Cu(111) (clean) vs. a-Al2O3 (7.2 F per nm²), initial uptake of methoxo(methyl)bis(methylcyclopentadienyl)hafnium with no inhibitor, precursor pressure of 10 Pa by transition-state theory on rev-vdW-DF2//r2SCAN+rVV10 (no better than guessing on published processes) (remark: this method missed its lab check on sticking probabilities; first steps on ideal surfaces, not a film's selectivity; one patch of a glass that a learned potential made; the limits are for a further step that takes 1 s or no time; the slab has a lower form; this approach missed its lab check on selectivity; uptake on Cu(111) may be too high; uptake on fluorinated Al2O3 is rough) -> lower bound of the common logarithm of the ratio of the uptake rate on Cu(111) to that on fluorinated Al2O3 at 150 °C -11.7, lower bound of the common logarithm of the ratio of the uptake rate on Cu(111) to that on fluorinated Al2O3 at 250 °C -10.9, lower bound of the common logarithm of the ratio of the uptake rate on Cu(111) to that on fluorinated Al2O3 at 350 °C -7.0, upper limit of log10 of the uptake rate on Cu(111) over that on fluorinated Al2O3 at 150 °C -3.4, upper limit of log10 of the uptake rate on Cu(111) over that on fluorinated Al2O3 at 250 °C 5.9, upper limit of log10 of the uptake rate on Cu(111) over that on fluorinated Al2O3 at 350 °C 7.1